formula & space group & case & method & remark & surface energy [J/m^2] & lab value \\
\hline
Rh1 Ru1 & R-3m & (11-20)-oriented surface, t_film = 4.0 Å & PBEsol & - & 3.05 & - \\
Co1 Cu1 O4 & Cmmm & (100)-oriented surface, t_film = 6.0 Å & MACE-MPA-0 (machine-learned potential) & - & 0.61 & - \\
ScAlN2 & R-3m & (10-10) surface, 5.2 Å film & LDA & - & 3.16 & - \\
Ba1 Cd1 F1 P1 & P4/nmm & (100)-oriented surface, t_film = 8.7 Å & r2SCAN+D3(BJ) & - & 0.87 & - \\
CaBi2 & Cmcm & (001) surface, 9.1 Å film & PBEsol+D3(BJ) & doubtful: it includes the strain energy of another functional's geometry & 0.95 & - \\
Ge2 Hf3 & P4/mbm & (100)-oriented surface, t_film = 3.5 Å & PBEsol & - & 2.40 & - \\
Al1 N3 Sc1 Y1 & P3m1 & (11-20)-oriented surface, t_film = 4.7 Å & PBE & doubtful: it includes the strain energy of another functional's geometry & 2.28 & - \\
TaMo5 & Cmmm & (010) surface, 6.7 Å film & PBE & - & 2.92 & - \\
hcp scandium & - & (0001)-oriented surface, t_film = 5.1 Å & rSCAN & doubtful: it includes the strain energy of another functional's geometry & 1.27 & - \\
zinc-blende cadmium sulphide & F-43m & (110)-oriented surface, t_film = 10.3 Å & r²SCAN & - & 0.46 & - \\
Au1 Cu1 Sn2 & P-3m1 & (10-10)-oriented surface, t_film = 14.9 Å & PBEsol & doubtful: it includes the strain energy of another functional's geometry & 0.88 & - \\
ordered InP0.5As0.5 & P2_13 & (001)-oriented surface, t_film = 3.7 Å & PET-OMat-S (machine-learned potential) & - & 0.26 & - \\
Ge1 Ni1 Pt1 Si1 & Pmc2_1 & (010)-oriented surface, t_film = 18.0 Å & PBEsol & doubtful: it includes the strain energy of another functional's geometry & 2.07 & - \\
ordered In0.5Al0.5N & P3m1 & (11-20)-oriented surface, t_film = 8.2 Å & LDA & - & 1.68 & - \\
Al1 Co1 Ni1 Ti1 & P4mm & (110)-oriented surface, t_film = 4.1 Å & PBEsol & - & 1.84 & - \\
CoPd3 & Pm-3m & (111) surface, 8.9 Å film & PET-OMat-S (machine-learned potential) & - & 1.41 & - \\
Fe1 Ru2 Sn1 & Fm-3m & (110)-oriented surface, t_film = 8.7 Å & r²SCAN & doubtful: it includes the strain energy of another functional's geometry & 2.01 & - \\
As1 Tl1 & F-43m & (110)-oriented surface, t_film = 13.5 Å & MACE-MPA-0 (machine-learned potential) & - & 0.26 & - \\
ordered Hf0.5Zr0.5O2 & P2_1 & (001)-oriented surface, t_film = 10.4 Å & WC & doubtful: it includes the strain energy of another functional's geometry & 2.36 & - \\
Au5 Pt1 & C2/m & (100)-oriented surface, t_film = 21.2 Å & WC & doubtful: it includes the strain energy of another functional's geometry & 1.07 & - \\
Bi1 P2 Sn1 Sr2 & P4mm & (110)-oriented surface, t_film = 6.3 Å & PBE & - & 0.33 & - \\
B20 manganese monosilicide & - & (001)-oriented surface, t_film = 6.7 Å & MACE-MPA-0 (machine-learned potential) & - & 1.97 & - \\
silicon carbide (SiC) & P6_3/mmc & (10-10)-oriented surface, t_film = 4.9 Å & MACE-MPA-0 (machine-learned potential) & - & 1.57 & SiC (hexagonal, P63mc): mean surface energy 3 J/m² \\
ε-lutetium(III) sulfide & - & (0001)-oriented surface, t_film = 9.0 Å & PBEsol & - & 0.24 & - \\